Calculated properties

r2SCAN gives HfO6Sn2Ti (R-3) a formation energy of -2.49 eV per atom. r2SCAN gives the (02-21) surface of Au6Ge3P12Si6Sn (R3m) (remark: may be polar) a surface energy of 0.84 J/m². HSE06 predicts that GePbSeTe (Pmn2_1) has a computed least direct gap of 0.78 eV. r2SCAN predicts that V3W (Pm-3n) has a net magnetic moment of 0.00 μB per atom. r²SCAN+rVV10 predicts that GaRbSb4 (Pnma) has a density of 5.27 g/cm³, an energy above competing phases of -47 meV/atom and a cohesive energy of 2.82 eV/atom. r2SCAN predicts that the (20-1) surface of CsF7GaMn (C2) (remark: perhaps lowered by a distortion) has a surface energy of 0.60 J/m². r2SCAN gives the (031) surface of Pb4Zr3TiO12 (Pm) a surface energy of 0.97 J/m². r2SCAN predicts that B5BeY2Zr (P-6m2) has a net magnetic moment of 0.00 μB per atom. r2SCAN predicts that Cu2Hg3S6Si (P2_12_12_1) has a density of 6.02 g/cm³, an energy above competing phases of 65 meV/atom and a cohesive energy of 2.97 eV/atom. LDA against the same mixture relaxed again predicts that CoCu11In4S16 (P-4m2) (compare: mixture) has an energy in LDA above the mixture of its competing phases of 32 meV per atom. HSE06 predicts that ScMgPtIn (F-43m) has a volume of 18.2 Å³ per atom. r2SCAN gives the (101) surface of LiMg4HgSi (P4/mmm) a surface energy of 0.71 J/m². PBEsol predicts that the (20-21) surface of V2Be3Zn (P63/mmc) has a surface energy of 2.78 J/m². r2SCAN predicts that AlN3V2 (R-3m) has a density of 5.67 g/cm³, an energy above competing phases of 123 meV/atom, a cohesive energy of 5.87 eV/atom and a states at Fermi level of 0.04 per eV per atom. r²SCAN+rVV10 predicts that BeSe2Zn (I-42d) (temperature: 300) has a lattice thermal conductivity along c at 300 K by the Boltzmann equation in r2SCAN of 18.22 W/(m K). r²SCAN+rVV10 gives Hg8Mo3O13 (P2/c) a density of 8.63 g/cm³, an energy above competing phases of 26 meV/atom and a cohesive energy of 3.78 eV/atom.